Calculated properties

[PET-OMAD-S (machine-learned potential)] Nb6AlAu in Pm-3: mean atomic volume = 17.2 Å³ per atom
[PET-OMat-S (machine-learned potential)] Co5PtPdNi3 in Amm2: mean atomic volume = 11.9 Å³ per atom